First-principles data

VRb2Cl4Br2 in I4/mmm
functional: MACE-MPA-0 (machine-learned potential)
lowest q = 0 optical phonon frequency ν_opt (minus sign if imaginary): 17.92 cm^-1

Pt5Ir4 in I4/mmm
functional: DFT-PBEsol
lowest q = 0 optical phonon frequency ν_opt (minus sign if imaginary): 99.78 cm^-1

TiV2 in P63/mmc
functional: PET-OMAD-S (machine-learned potential)
lowest q = 0 optical phonon frequency ν_opt (minus sign if imaginary): 83.71 cm^-1

Pd3Ca2Sb2 in C2/m
functional: PET-MAD-S 1.6 (machine-learned potential)
lowest q = 0 optical phonon frequency ν_opt (minus sign if imaginary): 66.60 cm^-1